First-principles data

With HSE06 hybrid DFT, we obtain for Br<sub>2</sub>CuFeI<sub>2</sub> [P1] ((001) biaxial strain, ε = +1%) (remark: doubtful) a mean electron mass of 7.39 m_e. Calculations on V2OH2F2 [C2/c] (+1.2% shear strain between [010] and [001]) with r2SCAN meta-GGA (remark: doubtful) yield a mean electron mass of 4.51 m_e.